Computed values

1. monoclinic CuScAs₂O₇ (No. 5): r2SCAN+SOC (remark: The undoped crystal's own electrons and holes change the coefficient by 10 μV/K or more up to 10¹⁹ per cm³ at 600 K and up to 10²⁰ at 900 K, and the second set's often at heavier doping and lower temperature too. Those values, of which some even have their sign reversed, hang on the gap, and on giving electrons and holes the same relaxation time. r2SCAN usually makes a gap too narrow. HSE06 gives these bands a gap of 2.11 eV; The holes are so heavy that they may hop rather than move in bands, which the calculation assumes) undoped Seebeck coefficient at 600 K -417 μV/K, undoped Seebeck coefficient at 900 K -302 μV/K
2. Ag2ZnSiSe4 (I-4): DFT-r2SCAN frequency ω of the strongest infrared-active mode 395 cm^-1, maximum IR mode intensity 769 km/mol, total IR intensity 1672 km/mol, highest infrared-active longitudinal optical mode frequency 413 cm^-1
3. MnPd3O6 (Cmmm): r2SCAN+U theoretical bandgap energy 0.26 eV
4. Cu2InF6 (Pnnm): DFT-r2SCAN Cu RMS displacement per axis at 298 K 0.119 Å, In RMS displacement per axis at 298 K 0.108 Å, F RMS displacement per axis at 298 K 0.137 Å